First-principles data

Within DFT-r2SCAN, InAs in #216 (in shear on (001) along [100], other stresses relaxed) is found to have a d(In–As) of the most stretched bond at shear strain γ = 0% of 2.646 Å, a d(In–As) of the most stretched bond at shear strain γ = 1.4% of 2.650 Å, a d(In–As) of the most stretched bond at shear strain γ = 3.5% of 2.657 Å, a d(In–As) of the most stretched bond at shear strain γ = 7% of 2.670 Å, a d(In–As) of the most stretched bond at shear strain γ = 10.5% of 2.685 Å and a d(In–As) of the most stretched bond at shear strain γ = 14% of 2.702 Å.